Calculated properties

| compound | space group | system | theory | remark | formation energy [eV] |
|---|---|---|---|---|---|
| SrMn2As2 | P-3m1 | neutral Mn-on-As antisite, 30-atom cell, from the pure elements | SevenNet-0 (machine-learned potential) | not the ground state | 3.28 |